DFT results

| formula | space group | case | theory | remark | result |
|---|---|---|---|---|---|
| gas-phase dissociative ionization e⁻ + TaF5(thf) → TaF4(thf) + F⁺ + 2 e⁻ | - | thf: tetrahydrofuran | PBE0-D3(BJ)//ωB97X-D3(BJ) | not checked against measurements | thermodynamic energy threshold E_thr at 0 K 23.63 eV |
| one Fe atom on free-standing graphene with a divacancy rebuilt as three pentagons and three heptagons | - | - | rev-vdW-DF2 on r2SCAN+rVV10 geometries | not checked against measurements; assumes that the spin changes freely | penetration barrier through the sheet from the landing site 1.70 eV |
| H-covered Si(001)-2×1 | - | gain peak (mostly the scissor of BH2 bonded to two Ge) in the infrared difference spectrum (after less before, reacting groups only, field normal to the surface, 20 cm-1 line width) of the step BH3(g) + H* → BH2* + H2(g) (at a surface Ge atom next to Ge), 2.4 nm² cell | r2SCAN+rVV10 | not checked against measurements; this method's intensities are noisy on Si and Ge, and weak ones by twofold or more; the product may have lower forms | height-matched single-line IR intensity gained per simulation cell 9.2 km/mol |
| monoclinic ZrO2 | P21/c | Cl on O's site, charge 0, spin 1/2, on the O site with 3 Zr at a mean 2.09 Å, about C1 symmetry | HSE06 | - | spin population summed over all Cl atoms 0.01 electrons; spin population summed over all O atoms 0.28 electrons; spin population summed over all Zr atoms 0.71 electrons |